Relaxed structures from a DFT study of the aqueous equilibrium [Cd(C2H4NO2)(H2O)4]⁺ + C2H4NO2⁻ ⇌ [Cd(C2H4NO2)2(H2O)2] + 2 H2O; ligand, in any protonation state: glycinate

They can include metastable forms and fragments. Learned potentials proposed many of the starting structures.

A dissolved species (4 C, 1 Cd, 12 H, 2 N and 6 O atoms, singlet), relaxed in B3LYP-D4 in a continuum of water:
25
pbc="F F F"
Cd 0.069 0.22 -0.035
N -1.895 0.085 -1.236
C -2.928 -0.569 -0.42
C -2.377 -1.609 0.57
O -3.2 -2.416 1.056
O -1.141 -1.572 0.868
H -2.216 0.999 -1.56
H -1.697 -0.467 -2.074
H -3.698 -1.054 -1.039
H -3.432 0.198 0.189
N 1.932 -0.895 -0.858
C 2.807 -1.272 0.26
C 2.729 -0.316 1.461
O 1.713 0.444 1.569
O 3.662 -0.369 2.292
H 1.685 -1.714 -1.415
H 2.411 -0.248 -1.488
H 3.86 -1.359 -0.046
H 2.493 -2.259 0.635
O 0.722 2.244 -1.239
O -1.083 1.741 1.499
H 0.123 2.977 -1.023
H 1.596 2.545 -0.94
H -1.682 2.34 1.025
H -0.452 2.326 1.948

A dissolved species (4 C, 1 Cd, 10 H, 2 N and 5 O atoms, singlet), relaxed in B3LYP-D4 in a continuum of water:
22
pbc="F F F"
Cd -0.066 0.055 -0.085
N 2.064 0.247 -0.88
C 2.548 1.623 -0.691
C 1.434 2.682 -0.658
O 0.239 2.303 -0.429
O 1.778 3.872 -0.821
H 2.022 0.015 -1.876
H 2.704 -0.425 -0.454
H 3.057 1.686 0.284
H 3.277 1.91 -1.463
N -0.812 -2.031 0.514
C -1.891 -1.889 1.503
C -1.779 -0.626 2.37
O -1.049 0.336 1.957
O -2.449 -0.597 3.423
H -0.018 -2.534 0.917
H -1.125 -2.577 -0.291
H -2.85 -1.808 0.967
H -1.958 -2.763 2.168
O -1.749 0.186 -1.761
H -1.775 -0.597 -2.335
H -1.6 0.935 -2.361

A dissolved species (4 C, 1 Cd, 14 H, 2 N and 7 O atoms, singlet), relaxed in B3LYP-D4 in a continuum of water:
28
pbc="F F F"
Cd 0.769 -0.477 0.181
N -0.071 1.173 1.588
C -1.358 1.765 1.191
C -2.552 0.807 1.289
O -2.409 -0.293 1.902
O -3.625 1.209 0.776
H 0.638 1.909 1.626
H -0.139 0.799 2.538
H -1.284 2.124 0.155
H -1.609 2.638 1.818
N -0.655 -0.344 -1.658
C -0.29 0.822 -2.472
C 1.197 1.207 -2.394
O 1.633 1.963 -3.29
O 1.89 0.778 -1.416
H -0.538 -1.208 -2.192
H -1.638 -0.301 -1.385
H -0.556 0.69 -3.532
H -0.849 1.697 -2.103
O 1.864 -2.452 -0.688
O -0.422 -2.004 1.565
O 2.737 -0.467 1.56
H 1.883 -3.173 -0.039
H 1.37 -2.813 -1.443
H -1.21 -1.416 1.745
H -0.764 -2.756 1.058
H 3.436 -1.029 1.188
H 2.551 -0.849 2.433

A dissolved species (4 C, 1 Cd, 8 H, 2 N and 4 O atoms, singlet), relaxed in B3LYP-D4 in a continuum of water:
19
pbc="F F F"
Cd -0.084 -0.009 0.106
N 1.08 -0.072 2.027
C 2.385 -0.707 1.776
C 2.395 -1.677 0.583
O 1.459 -1.591 -0.284
O 3.348 -2.475 0.506
H 1.199 0.854 2.443
H 0.533 -0.621 2.695
H 2.751 -1.242 2.664
H 3.118 0.079 1.535
N -2.222 -0.021 -0.592
C -2.313 0.713 -1.866
C -1.218 1.772 -2.063
O -0.156 1.696 -1.354
O -1.409 2.633 -2.943
H -2.599 -0.966 -0.688
H -2.778 0.442 0.132
H -3.293 1.198 -1.983
H -2.197 -0.005 -2.694

A dissolved species with 12 outer waters (4 C, 1 Cd, 36 H, 2 N and 18 O atoms, singlet), relaxed in B3LYP-D4 in a continuum of water:
61
pbc="F F F"
Cd -0.332 -0.342 -0.382
N -2.374 -1.081 -1.171
C -3.151 -1.685 -0.085
C -2.283 -2.409 0.95
O -2.842 -3.29 1.647
O -1.063 -2.068 1.068
H -2.901 -0.331 -1.62
H -2.157 -1.779 -1.892
H -3.907 -2.395 -0.455
H -3.686 -0.891 0.46
N 1.619 -1.386 -1.043
C 2.584 -1.44 0.059
C 2.496 -0.247 1.012
O 1.502 0.543 0.891
O 3.401 -0.123 1.865
H 1.449 -2.333 -1.401
H 1.992 -0.838 -1.821
H 3.624 -1.514 -0.295
H 2.384 -2.339 0.663
O -0.204 1.23 -2.223
O -1.603 1.314 0.79
H -0.997 1.803 -2.088
H 0.579 1.784 -1.967
H -1.953 1.887 0.069
H -1.002 1.885 1.322
O 0.962 -4.331 -1.729
H 0.756 -4.366 -0.766
H 0.175 -3.936 -2.164
O 0.14 -0.774 -4.066
H -0.017 -0.005 -3.468
H -0.17 -0.487 -4.938
O -1.099 -3.013 -3.092
H -1.509 -3.496 -3.824
H -0.663 -2.226 -3.506
O -1.442 5.278 -1.048
H -1.177 5.723 -1.867
H -0.596 5.099 -0.565
O 1.949 2.5 -1.175
H 1.919 1.851 -0.444
H 1.638 3.334 -0.755
O -1.518 -5.58 2.34
H -1.988 -6.28 1.863
H -2.02 -4.751 2.136
O 0.855 4.619 0.274
H 0.699 3.994 1.034
H 1.423 5.325 0.617
O 1.131 2.668 4.722
H 1.294 3.533 5.128
H 2.029 2.319 4.484
O 0.598 -4.27 1.031
H 0.096 -3.425 1.093
H -0.021 -4.911 1.445
O 0.398 2.688 2.078
H 0.572 2.758 3.048
H 0.955 1.933 1.766
O -2.332 2.762 -1.45
H -2.07 3.717 -1.357
H -3.22 2.756 -1.837
O 3.526 1.646 3.908
H 4.118 2.352 3.607
H 3.431 1.04 3.125

A dissolved species with 12 outer waters (4 C, 1 Cd, 38 H, 2 N and 19 O atoms, singlet), relaxed in B3LYP-D4 in a continuum of water:
64
pbc="F F F"
Cd -0.574 0.517 -0.05
N 1.388 0.736 -1.213
C 1.466 -0.24 -2.306
C 0.105 -0.633 -2.887
O 0.108 -1.303 -3.949
O -0.943 -0.299 -2.257
H 1.418 1.698 -1.571
H 2.188 0.634 -0.587
H 2.1 0.115 -3.134
H 1.92 -1.168 -1.927
N -2.253 -0.89 0.684
C -1.988 -2.255 0.215
C -0.5 -2.599 0.226
O 0.312 -1.696 0.598
O -0.164 -3.753 -0.139
H -2.274 -0.855 1.705
H -3.17 -0.576 0.364
H -2.514 -3.015 0.814
H -2.341 -2.356 -0.821
O 0.201 2.092 1.525
O -2.294 2.158 -0.453
O 0.314 -0.981 3.321
H -0.053 2.966 1.14
H -0.348 1.948 2.337
H -2.826 1.768 -1.191
H -2.834 2.082 0.376
H 1.278 -0.762 3.353
H 0.193 -1.262 2.39
O -2.091 -2.902 -4.084
H -1.309 -2.289 -4.087
H -2.114 -3.284 -4.974
O -3.487 1.81 1.962
H -3.892 2.595 2.36
H -2.746 1.568 2.565
O -1.285 1.167 3.562
H -1.246 1.513 4.465
H -0.717 0.345 3.551
O -1.68 -4.941 -2.184
H -1.806 -4.217 -2.838
H -1.176 -4.532 -1.448
O 3.035 -0.503 3.052
H 3.047 0.413 2.695
H 3.124 -1.074 2.252
O -0.548 4.179 -0.05
H -0.93 5.037 0.188
H -1.303 3.606 -0.33
O 1.562 3.725 -1.863
H 2.369 3.622 -1.309
H 0.847 3.959 -1.234
O 3.011 -1.933 0.666
H 3.086 -2.906 0.58
H 2.034 -1.805 0.58
O -3.424 0.726 -2.487
H -2.558 0.263 -2.592
H -3.593 1.156 -3.339
O 2.872 2.088 1.993
H 3.053 2.715 2.71
H 1.889 2.119 1.862
O 2.416 -4.652 0.17
H 1.482 -4.335 0.074
H 2.398 -5.256 0.927
O 3.842 3.189 -0.354
H 3.535 2.807 0.504
H 4.387 3.951 -0.109
